Calculated properties

Within HSE06, Li2BeP4O12 [I-4] is found to have an E_f of -2.36 eV atom⁻¹. monoclinic Co₂Cr₂O₇ [C2/m, no. 12] was studied in r²SCAN+U, where its E_f equals -1.49 eV atom⁻¹. LiH4BO4 [I-4] was studied in r²SCAN+rVV10, where its E_f equals -1.65 eV atom⁻¹. In the lab, LiH4BO4 (Pbca) shows a formation enthalpy of -1627.5 kJ/mol, or -1.6867 eV/atom. Within r2SCAN, Ho6Bi2ON [Fm-3m] is found to have an E_f of -1.25 eV atom⁻¹. Within r2SCAN, RbLiBeF4 [I-4] is found to have an E_f of -3.25 eV atom⁻¹. trigonal NaNiInF₆ [P321, no. 150] was studied in r²SCAN+U, where its E_f equals -2.68 eV atom⁻¹. Within r2SCAN, tetragonal Cu₃O₄ [I4₁/amd, no. 141] is found to have an E_f of -0.61 eV atom⁻¹. Within r2SCAN, tetragonal Sc₂NiIr₄PtB₂ [P4/mbm, no. 127] (no spin) is found to have an E_f of -0.70 eV atom⁻¹. Within r2SCAN, rhombohedral BaMn(CO₃)₂ [R3̄m, no. 166] is found to have an E_f of -2.08 eV atom⁻¹. Within r²SCAN+rVV10, monoclinic HgAu₂S₂ [C2/c, no. 15] is found to have an E_f of -0.14 eV atom⁻¹. tetragonal NaMn₂AsTe [P4mm, no. 99] was studied in r²SCAN+rVV10, where its E_f equals -0.62 eV atom⁻¹. tiemannite (HgSe) was studied in PBE, where its E_f equals -0.22 eV atom⁻¹. In the lab, HgSe (F-43m) shows a formation enthalpy of -10.4 kcal/mol, or -0.225 eV/atom (298 K). Within r²SCAN+rVV10, tetragonal KHgO [I4/mmm, no. 139] is found to have an E_f of -0.96 eV atom⁻¹. orthorhombic NaOCN [Ima2, no. 46] was studied in PBE, where its E_f equals -0.90 eV atom⁻¹. Within r2SCAN, monoclinic SrSiN₂ [P2₁/c, no. 14] is found to have an E_f of -1.39 eV atom⁻¹. hexagonal Li₃TaO₄ [P6₃mc, no. 186] was studied in HSE06, where its E_f equals -2.55 eV atom⁻¹.